Simulation summary

Ag2InGaS4 (I-42m, tetragonal) by CAM-B3LYP -> calculated smallest direct gap 4.175 eV
Pd8Se7S (P1, triclinic) by MACE-MPA-0 (machine-learned potential) -> volume 20.5 Å³/atom
CuC2N3 (Cmcm, orthorhombic), shear strain of +3.6% between the [001] and [100] directions by mTASK -> median energy of the optical transitions 6.514 eV
In4BiS3 (I4/mmm, tetragonal), 1.5 GPa by DFT (r2SCAN) -> volume 24.0 Å³/atom
Xe (Fm-3m, cubic) by LAK (remark: doubtful: it includes the strain energy of another functional's geometry) -> energy relative to the bcc structure -8.53 meV/atom
Co4Ru5 (I4/mmm, tetragonal), uniaxial strain ε = -1% along [110] by DFT (r2SCAN) -> volume 12.1 Å³/atom
Ba2CuO2F2 (I4/mmm, tetragonal), 8 GPa by TM -> density of states within about 0.2 eV of the Fermi level 0.102 states/eV per atom
C6H2Br4 (P21/c, monoclinic) by M05-2X -> calculated band gap 7.06 eV